{"compound": "Ge1 Pt1 Se2 Te2", "space_group": "P-1", "method": "rVV10", "D(E) averaged from about 0.4 eV below to about 0.4 eV above EF [states/eV per atom]": 0.427, "polycrystalline shear modulus in the Voigt-Reuss-Hill approximation [GPa]": 20.40, "polycrystalline Young's modulus (Hill) [GPa]": 53.90, "ω_max(Γ) of the simulation cell [1/cm]": 180.5, "ν (Hill average)": 0.321, "longitudinal sound velocity vl (polycrystalline) [km/s]": 3.207}
{"compound": "In4 Ni3 Pd1", "space_group": "Im-3m", "method": "SCAN", "D(E) averaged from about 0.4 eV below to about 0.4 eV above EF [states/eV per atom]": 0.450}
{"compound": "La3 P1 S1 Se1", "space_group": "C2", "method": "hybrid DFT (HSE06)", "D(E) averaged from about 0.4 eV below to about 0.4 eV above EF [states/eV per atom]": 0.367, "ω_max(Γ) of the simulation cell [1/cm]": 275.0}
{"compound": "Ti6TaAlC4", "space_group": "P-6m2", "method": "DFT-LDA", "D(E) averaged from about 0.4 eV below to about 0.4 eV above EF [states/eV per atom]": 0.486}
{"compound": "MnIr5", "space_group": "P2/m", "method": "revTPSS", "D(E) averaged from about 0.4 eV below to about 0.4 eV above EF [states/eV per atom]": 0.918, "near-EF spin polarization [%]": 21.66, "largest atomic spin magnetic moment [Bohr magnetons]": 2.778}
{"compound": "C6 Mo1 Nb2 Ta1 Ti2", "space_group": "C2", "method": "vdW-DF3-opt2", "D(E) averaged from about 0.4 eV below to about 0.4 eV above EF [states/eV per atom]": 0.351}
{"compound": "I3 N2 Rb1 Si2", "space_group": "Pmmn", "system": "lattice fixed to that of RbC2N2I3", "method": "DFT (PBEsol)", "D(E) averaged from about 0.4 eV below to about 0.4 eV above EF [states/eV per atom]": 0.506}
{"compound": "Hf8 In1", "space_group": "I4/mmm", "method": "DFT (PBEsol)", "D(E) averaged from about 0.4 eV below to about 0.4 eV above EF [states/eV per atom]": 1.029, "polycrystalline shear modulus in the Voigt-Reuss-Hill approximation [GPa]": 54.19, "polycrystalline Young's modulus (Hill) [GPa]": 139.4, "c11 [GPa]": 187.4, "c12 [GPa]": 56.83, "c13 [GPa]": 86.90}
{"compound": "Mg4 Nb1 O2 S3", "space_group": "Cm", "method": "SG4", "D(E) averaged from about 0.4 eV below to about 0.4 eV above EF [states/eV per atom]": 0.419}
{"compound": "Cu1 Ir1 Sc2", "space_group": "Immm", "method": "DFT (r2SCAN)", "D(E) averaged from about 0.4 eV below to about 0.4 eV above EF [states/eV per atom]": 0.556}
{"compound": "SnSi11", "space_group": "P3m1", "method": "DFT (PBEsol)", "D(E) averaged from about 0.4 eV below to about 0.4 eV above EF [states/eV per atom]": 0.113, "polycrystalline shear modulus in the Voigt-Reuss-Hill approximation [GPa]": 49.92, "polycrystalline Young's modulus (Hill) [GPa]": 125.6, "c11 [GPa]": 156.0, "c12 [GPa]": 62.10, "c13 [GPa]": 36.96}
{"compound": "V2Ru2Co3Pt", "space_group": "Fmmm", "method": "DFT (PBEsol)", "D(E) averaged from about 0.4 eV below to about 0.4 eV above EF [states/eV per atom]": 0.950, "polycrystalline shear modulus in the Voigt-Reuss-Hill approximation [GPa]": 167.3, "polycrystalline Young's modulus (Hill) [GPa]": 420.5, "ω_max(Γ) of the simulation cell [1/cm]": 296.0, "mixing enthalpy with respect to P4/mmm VRuPt2 and P4/mmm VRuCo2 [meV atom⁻¹]": 10.67, "ν (Hill average)": 0.257}
{"compound": "Sc4HfTiIr6", "space_group": "C2/m", "system": "+0.5% biaxial strain in the (100) plane", "method": "r²SCAN+SOC", "D(E) averaged from about 0.4 eV below to about 0.4 eV above EF [states/eV per atom]": 0.436}
{"compound": "Co1 Fe4 Ni1", "space_group": "P2/m", "method": "HSE12s", "D(E) averaged from about 0.4 eV below to about 0.4 eV above EF [states/eV per atom]": 0.273, "near-EF spin polarization [%]": -18.41, "largest atomic spin magnetic moment [Bohr magnetons]": 3.525}
{"compound": "BaSr3Ga4Si4", "space_group": "P-6m2", "method": "hybrid DFT (HSE06)", "D(E) averaged from about 0.4 eV below to about 0.4 eV above EF [states/eV per atom]": 0.324, "ω_max(Γ) of the simulation cell [1/cm]": 369.5, "mixing enthalpy with respect to P-6m2 SrGaSi and P-6m2 BaGaSi [meV atom⁻¹]": 6.051}
{"compound": "Nb1 Pt1 S8 Sn2", "space_group": "P2/m", "method": "HSE12s", "D(E) averaged from about 0.4 eV below to about 0.4 eV above EF [states/eV per atom]": 0.222}
{"compound": "Al1 As2 Ga5 N4", "space_group": "P3m1", "method": "DFT (PBEsol)", "D(E) averaged from about 0.4 eV below to about 0.4 eV above EF [states/eV per atom]": 0.132, "polycrystalline shear modulus in the Voigt-Reuss-Hill approximation [GPa]": 51.22, "polycrystalline Young's modulus (Hill) [GPa]": 134.4, "c11 [GPa]": 179.8, "c12 [GPa]": 76.63, "c13 [GPa]": 87.32}
{"compound": "Nb2 Ni3 Pt6 Sc1", "space_group": "C2/m", "method": "hybrid DFT (HSE06)", "D(E) averaged from about 0.4 eV below to about 0.4 eV above EF [states/eV per atom]": 0.576, "mixing enthalpy with respect to P4/mmm ScPt2Ni and P4/mmm NbPt2Ni [meV atom⁻¹]": -17.85}
{"compound": "Au3 Zn2", "space_group": "C2/m", "method": "LDA (VWN)", "D(E) averaged from about 0.4 eV below to about 0.4 eV above EF [states/eV per atom]": 0.247}
{"compound": "Pb1 Sb1 Y2 Zr2", "space_group": "Imma", "method": "r²SCAN+SOC", "D(E) averaged from about 0.4 eV below to about 0.4 eV above EF [states/eV per atom]": 0.740}
{"compound": "Sc3MnPb2", "space_group": "P-3m1", "method": "PBEsol+SOC", "D(E) averaged from about 0.4 eV below to about 0.4 eV above EF [states/eV per atom]": 0.984, "largest atomic spin magnetic moment [Bohr magnetons]": 3.241, "magnitude of the largest atomic orbital magnetic moment [Bohr magnetons]": 0.040}
{"compound": "Au4 Sn1", "space_group": "I-42m", "method": "hybrid DFT (HSE06)", "D(E) averaged from about 0.4 eV below to about 0.4 eV above EF [states/eV per atom]": 0.184, "ω_max(Γ) of the simulation cell [1/cm]": 175.0}
{"compound": "As5 Ge1 Ta3", "space_group": "C2", "method": "DFT (r2SCAN)", "D(E) averaged from about 0.4 eV below to about 0.4 eV above EF [states/eV per atom]": 0.466, "polycrystalline shear modulus in the Voigt-Reuss-Hill approximation [GPa]": 50.24, "polycrystalline Young's modulus (Hill) [GPa]": 135.7, "ω_max(Γ) of the simulation cell [1/cm]": 223.8, "mixing enthalpy with respect to P6222 TaGe2 and P6222 TaAs2 [meV atom⁻¹]": 10.52, "ν (Hill average)": 0.351}
{"compound": "TaW2N3", "space_group": "P63mc", "method": "SCAN", "D(E) averaged from about 0.4 eV below to about 0.4 eV above EF [states/eV per atom]": 0.650}